Calculated properties

We ran r2SCAN on Sc2PtGa2 (space group P4/mbm) and found that its nearest-neighbour spacing d(Ga–Ga) is 2.49 Å, its minimum platinum–gallium bond distance d_min is 2.59 Å and its minimum scandium–gallium bond distance d_min is 2.73 Å.

We ran r2SCAN on Y3RhIn2Al3 (space group P-62m) and found that its minimum rhodium–aluminum bond distance d_min is 2.72 Å, its minimum yttrium–rhodium bond distance d_min is 2.86 Å and its minimum indium–aluminum bond distance d_min is 2.87 Å.

We ran r2SCAN on tetragonal V2Pt9Zn intermetallic (space group No. 123) and found that its minimum vanadium–platinum bond distance d_min is 2.68 Å, its nearest-neighbour spacing d(Pt–Pt) is 2.74 Å and its minimum platinum–zinc bond distance d_min is 2.75 Å.

We ran r2SCAN on orthorhombic Sr4CuAgN2 (strontium copper silver nitride) (space group No. 38) and found that its minimum strontium–nitrogen bond distance d_min is 2.56 Å and its minimum copper–silver bond distance d_min is 2.85 Å.

We ran r2SCAN on Ba9La3Mg5Nb7O36 (space group Pmm2) and found that its minimum niobium–oxygen bond distance d_min is 1.90 Å, its minimum magnesium–oxygen bond distance d_min is 2.05 Å, its minimum lanthanum–oxygen bond distance d_min is 2.53 Å and its minimum barium–oxygen bond distance d_min is 2.81 Å.

When monoclinic Cu3Zn(P2O7)2 (space group No. 14) is calculated with r2SCAN, the minimum phosphorus–oxygen bond distance d_min is 1.49 Å, the minimum zinc–oxygen bond distance d_min is 1.85 Å and the minimum copper–oxygen bond distance d_min is 1.92 Å.

When monoclinic Tl2Ag2CdF6 (thallium silver cadmium fluoride) (space group No. 12) is calculated with r2SCAN, the minimum silver–fluorine bond distance d_min is 2.14 Å, the minimum cadmium–fluorine bond distance d_min is 2.19 Å and the minimum thallium–fluorine bond distance d_min is 2.57 Å.

We ran r²SCAN+U on monoclinic AcCrSbO6 (space group No. 9) and found that its minimum chromium–oxygen bond distance d_min is 1.85 Å, its minimum antimony–oxygen bond distance d_min is 1.97 Å and its minimum actinium–oxygen bond distance d_min is 2.51 Å.

We ran r2SCAN on tetragonal La2Pd3CuZn4 intermetallic (space group No. 115) and found that its minimum copper–zinc bond distance d_min is 2.49 Å, its minimum palladium–zinc bond distance d_min is 2.49 Å and its minimum lanthanum–palladium bond distance d_min is 3.28 Å.

When rhombohedral YbAu3Ga7 intermetallic (space group No. 167) is calculated with r2SCAN, the minimum gold–gallium bond distance d_min is 2.59 Å and the minimum ytterbium–gallium bond distance d_min is 3.24 Å.

When tetragonal BaPr2FeS5 (barium praseodymium iron sulfide) (space group No. 140) is calculated with r2SCAN, the minimum iron–sulfur bond distance d_min is 2.26 Å, the minimum praseodymium–sulfur bond distance d_min is 2.82 Å and the minimum barium–sulfur bond distance d_min is 3.38 Å.

We ran r2SCAN on monoclinic Hf3Ti2Bi4 intermetallic (space group No. 12) and found that its nearest-neighbour spacing d(Ti–Ti) is 2.78 Å, its minimum titanium–bismuth bond distance d_min is 2.88 Å and its minimum hafnium–bismuth bond distance d_min is 2.97 Å.